DFT results

| formula | symmetry | system | method | remark | result |
|---|---|---|---|---|---|
| cuprite Cu2O | - | ε_[110] = +1.5%, uniaxial | MS0 | - | energy relative to the unstrained cell 0.290 meV/atom; uniaxial stress, positive in tension 0.563 GPa |
| rhombohedral Pt3S5O | R3 | - | r²SCAN+D3(BJ) | - | hole mass (harmonic mean over directions) 0.845 m_e; highest zone-centre vibration of the computed cell 430.4 cm⁻¹; energy of mixing from PtO2 and PtS2 in the P-3m1 structure 33.84 meV/atom |
| VCrNi8 | P4/m | - | HSE06 hybrid DFT | without LO-TO splitting | highest zone-center phonon frequency 282 cm-1 |
| rhombohedral ordered Ga0.5Al0.5N | R3m | ε_[11-20] = +0.5%, uniaxial | r2SCAN meta-GGA | - | mean transverse strain -0.121 % |
| Ag2HgSiTe4 | I-42m | - | OFR2 | doubtful: the gap is so narrow that the bands may be crossed or inverted | calculated band gap 0.1 eV |
| orthorhombic W2IrNi | Pmmm | - | DFT-LDA | - | density of states within about 0.2 eV of the Fermi level 0.698 states/eV per atom; mean Fermi velocity 3.747 10⁵ m/s |
| monoclinic RbAgAu2Se2 | C2/m | - | PET-OMat-S (machine-learned potential) | - | bulk modulus 9 GPa |
| orthorhombic Cs2Pd2PtSe4 | Fmmm | - | GGA-PBEsol | - | bulk modulus 20 GPa |